| compound | system | functional | remark | E_ads − E_ads(clean surface), positive if weaker [eV] |
|---|---|---|---|---|
| atomic O adsorbed on Mo(110) precovered with 9.1 O per nm² | 1.75 nm² cell | rev-vdW-DF2 | this method missed its lab check on clean surfaces; the clean surface's cell may differ in width | 0.51 |
| Ru(CH2C(CH)CH2)(CO)3 adsorbed on Ru(0001) precovered with 12.6 O per nm² | 1.59 nm² cell | rev-vdW-DF2 | this method missed its lab check on clean surfaces; a ligand is bound by another atom than usual | 4.30 |